First-principles data

* monoclinic HfO2 (P21/c), Si on Hf's site next to W on Hf's site, charge -1, spin 1/2, about C1 symmetry, nucleus: Si with 3 O at 1.67 to 1.70 Å, part of the defect, 4.2 Å from the atom with the most spin: DD-PBE0 on HSE06 geometries (remark: may be spin-contaminated) N↑ − N↓ in the atom's Voronoi cell -0.598 electrons
* 4H-silicon carbide (P6₃mc, hexagonal), defect pair of a S substitutional on C and a vanadium substitutional on Si, 4H polytype, charge +1, spin 1, on the quasi-cubic site of C and the quasi-cubic site of Si, about C3v symmetry, nucleus: C with 4 Si at 1.87 to 1.89 Å, 4.05 Å from the atom with the most spin, mean of 6 alike: r²SCAN on HSE06 geometries N↑ − N↓ in the atom's Voronoi cell 0.007 electrons